DFT results

r2SCAN run on amorphous GaZnO_x (Ga/Zn = 1/2), Zn atom (bonded to 4 O; 2.46 Å from the defect) at interstitial H (charge +1; as a hydroxyl; nearest metals Zn at 2.4 Å, Zn at 2.5 Å, Ga at 2.6 Å, Zn at 2.7 Å and Ga at 3.4 Å) (remark: not checked against measurements; a learned potential made the glass; includes a lasting rearrangement of the glass; without the cell's charged background, about 0.2 eV higher per unit of positive charge; with the core hole its sign may differ) finished: initial-state Zn 1s binding-energy shift (relative to its element's mean in the defect-free film) = 0.02 eV, initial-state Zn 1s binding-energy shift (relative to the same atom without the defect) = 0.11 eV